Crystal  Space group  Theory  Bulk modulus [GPa]
rhombohedral Ti₇C₆N  R3̄  DFT (r2SCAN)  270